Compound, Symmetry, System, Functional, ¹⁷O isotropic hyperfine coupling constant [MHz], ¹⁷O dipolar hyperfine coupling T (A∥ = a_iso + 2T) [MHz], Voronoi spin population of the atom [electrons]
monoclinic HfO2, "P2_1/c, monoclinic", "Ta_Hf center, charge 0, spin 1/2, about C1 symmetry, nucleus: O with 2 Hf at 2.04 to 2.14 Å and 1 Ta at 2.05 Å, 2.05 Å from the atom with the most spin", PBEsol on HSE06 geometries, 4.23, -2.65, 0.034